First-principles data

We ran DFT-r2SCAN on a (10-11)-oriented surface of CdMg2O3 [P-3m1, No. 164] (terminated by half a layer of Cd over O) and found that its outward relaxation of surface Cd atoms relative to the slab center is 0.18 Å.